First-principles data

Task: estimate the r2SCAN+rVV10 result for Cs4NpPu3Se8 (R-3m).
Answer: formation energy -1.81 eV per atom

Q: What does r2SCAN+U give for C4Co3O12Sr (R3) (remark: Some of its fitted couplings may be false, so none of these values can be relied on)?
A: The mean spins with what they induce (Co) is 3 μB.

Task: estimate the hybrid DFT (HSE06) result for SiAs2Te4 (R-3m).
Answer: theoretical band gap 0.00 eV

Task: estimate the r2SCAN shifted to the HSE06 gap result for Li2BaPaF8 (I-4).
Answer: refractive index at 589 nm (across c) 1.49 and refractive index at 589 nm (along c) 1.51

Task: estimate the r2SCAN+U result for BiMnAlO5 (Pbam).
Answer: theoretical band gap 1.24 eV

Task: estimate the DFT (r2SCAN) result for KO5SiTa (C2/c).
Answer: electron density of states mass 3.8 m_e, effective density of conduction states at 300 K 1.9e+20 per cm³, distance to the next conduction band 0.27 eV, hole mass 3.3 m_e, hole density of states mass 4.9 m_e and effective density of valence states at 300 K 2.7e+20 per cm³

Task: estimate the r2SCAN+rVV10 result for ClGaI (C2/m).
Answer: electrons per atom (filled shells, Ga 4s) 1.1, band centre from the valence band top (filled shells, Ga 4s) -6.38 eV, electrons per atom (filled shells, Ga 4p) 1.7, electrons per atom (filled shells, I 5p) 5.0, band centre from the valence band top (filled shells, I 5p) -2.10 eV and electrons per atom (filled shells, Cl 3p) 5.4

Task: estimate the DFT (r2SCAN) result for Cs4F12Hg3Sr (Im-3m).
Answer: electron density of states mass 0.54 m_e, effective density of conduction states at 300 K 1e+19 per cm³, distance to the next conduction band 2.14 eV, hole mass 0.93 m_e, hole density of states mass 0.91 m_e and effective density of valence states at 300 K 2.2e+19 per cm³